First-principles data

r²SCAN+D3(BJ) gives ZrGeTe4 in Cmc21 (+2.25% shear strain between [100] and [001]) a mean distance to the closest neighbouring atom of 2.731 angstrom, a minimum first-shell coordination distance d_min of Ge of 2.678 angstrom and a maximum first-shell bond length around germanium of 2.855 angstrom.

DFT-PBEsol predicts that InNi2O6Sb in R3 (+3% (0001) biaxial strain, out-of-plane dimension fixed) has a mean distance to the closest neighbouring atom of 2.067 angstrom, a minimum first-shell coordination distance d_min of In of 2.154 angstrom and a maximum first-shell bond length around indium of 2.305 angstrom.